First-principles data

acid attack by aqueous H3O⁺ that hydrolyzes the Si-O bond of the Si oxynitride model cluster SiF3-OSi(NH2)3, 3 further explicit waters, etchant at 1 mol/L, an alternative to the lowest path found, associative path
functional: ωB97M-V/C-PCM//B3LYP-D4
remark: this method missed its lab check; rough, as a constrained structure stands in for a saddle
overall free-energy barrier ΔG‡ (25 °C, largest climb from the reactants or any earlier minimum): 33.0 kJ mol⁻¹

isolated system of one neutral aluminum atom and one neutral niobium atom, lowest electronic state found, relative to the separate atoms
functional: scalar-relativistic LDA
remark: not checked against measurements
interaction energy at a separation of 1.1 Å: 65.57 eV
interaction energy at a separation of 1.2 Å: 41.96 eV
interaction energy at a separation of 1.3 Å: 26.80 eV
interaction energy at a separation of 1.4 Å: 17.15 eV
interaction energy at a separation of 1.5 Å: 10.64 eV
interaction energy at a separation of 1.6 Å: 6.267 eV